First-principles data

crystal & symmetry & functional & α$_{direct}$ at λ = 589 nm [per μm] & ideal solar cell efficiency η (thickness L = 0.5 μm, direct absorption) [%] \\
\hline
Ba$_{2}$AgSb & Fm$\bar{3}$m & r2SCAN+rVV10 shifted to the HSE06 gap & 26 & 10.4 \\
RaPo & Fm$\bar{3}$m & r2SCAN shifted to the HSE06 gap with spin–orbit coupling & 9.9 & 29.8 \\
KAg3F4 & Pm-3n & r2SCAN shifted to the HSE06 gap & 0.013 & 9.3 \\
IrPSe & P2$_{1}$3 & r2SCAN shifted to the HSE06 gap & 0.00 & 6.5 \\
Er$_{3}$Au$_{3}$Sb$_{4}$ & I$\bar{4}$3d & r2SCAN shifted to the HSE06 gap & 74 & 23.2 \\
ordered Cd$_{0.875}$Zn$_{0.125}$Te & F$\bar{4}$3m & r2SCAN shifted to the HSE06 gap with spin–orbit coupling & 3.4 & 30.1 \\
Na$_{10}$CaSn$_{12}$ & I$\bar{4}$3m & r2SCAN shifted to the HSE06 gap & 37 & 31.0 \\
RhZr6Br15 & Im-3m & r2SCAN+rVV10 shifted to the HSE06 gap & 16 & 30.6 \\